crystal  system  functional  remark  shortest Mo(adsorbate)-Ti(surface) bond length [angstrom]
MoF6/O-terminated TiN(111), the O filling every site of the would-be next N layer  adsorbed without dissociation, 1.08/nm²  rev-vdW-DF2  an idealized termination; a bond of the surface opens  2.54